Computed values

According to PBEsol on r²SCAN+rVV10 geometries, a free-standing (100) film of 6 cation layers cut from β (C2/m) Ga2O3 (indexed on a 12.2 × 3.0 × 5.8 Å cell, 2×1 cell, with 5 H2O taken up on each face per 35 Å² cell) (remark: not checked against measurements) has a formation energy relative to the bulk β (C2/m) phase and gas-phase H2O at 0 K of -199.5 meV per cation.